With DFT-r2SCAN, we obtain for CoNi8 (I4/mmm) a K0 of 223 GPa. With DFT-r2SCAN, we obtain for Mg6IrTl2 (P-62m) a K0 of 53 GPa. Calculations on SrZn2O3 (Immm) with DFT-r2SCAN yield a K0 of 134 GPa. With DFT-r2SCAN, we obtain for Ba3IrN3 (P6_3/m) a K0 of 57 GPa. Calculations on YInSe3 (R3m) with r2SCAN+rVV10 yield a K0 of 36 GPa. Calculations on K4BeAs2 (R-3m) with DFT-r2SCAN yield a K0 of 17 GPa. Calculations on Zr3NbO (Pm-3m) with DFT-r2SCAN yield a K0 of 150 GPa. With DFT-r2SCAN, we obtain for PtCu7 (Fm-3m) a K0 of 178 GPa. With DFT-r2SCAN, we obtain for Cu2HgSiTe2Se2 (C2) a K0 of 59 GPa. Calculations on BaCaCu2O4 (P4/mmm) with r2SCAN+U yield a K0 of 124 GPa. Calculations on LaAg2Sb2 (Cmcm) with r2SCAN+rVV10 yield a K0 of 71 GPa. With DFT-r2SCAN, we obtain for Pd5B2 (C2/c) a K0 of 198 GPa.